[HSE06] Zr4Se2TeS5 (Cm): computed energy band gap = 0.93 eV
[HSE06] Ag3CuSe2 (R32), -1.5% biaxial strain in the (11-20) plane: computed direct band gap = 0.779 eV, strain energy Es = 2.647 meV/atom, average in-plane stress (tensile positive) = -1.326 GPa
[SevenNet-0 (machine-learned potential)] cubic InIrMgZr (#216): compression modulus = 138 GPa
[PET-OMat-S (machine-learned potential)] BaLa2Se3 (P-3m1): cell volume per atom = 30.9 Å³ per atom
[PBEsol] NaScSe2 (P3m1) (remark: doubtful: the cell is unstable against strain in DFT): second-order elastic constant C11 = 77.74 GPa, second-order elastic constant C12 = 26.04 GPa, second-order elastic constant C13 = 24.12 GPa, second-order elastic constant C33 = 86.51 GPa, second-order elastic constant C44 = -12.72 GPa
[PET-OMat-S (machine-learned potential)] CsIrS2 (P63/mmc): formation energy = -0.64 eV/atom
[PBEsol] orthorhombic B2NbW (#38) (remark: doubtful): mean magnitude of the group velocity on the Fermi surface = 5.948 10⁵ m/s
[BEEF-vdW] Ti3Au3Zn3Al2Ga (P-1) (remark: doubtful: it includes the strain energy of another functional's geometry): formation energy = -0.32 eV/atom
[PBEsol] CsTlIn2ICl3 (Pm): electron effective mass m* = 0.52 m_e
[PBEsol] trigonal ordered Pb2CdSe2.5Te0.5 (#164) (remark: doubtful: the gap is so narrow that the bands may be inverted): electron effective mass m* = 0.14 m_e
[PBEsol] MgCdZn2O4 (R3m): harmonic average of the effective mass of holes over crystal directions = 0.395 m_e
[PBEsol] monoclinic Ca2SrTe4Y (#10): compression modulus = 45 GPa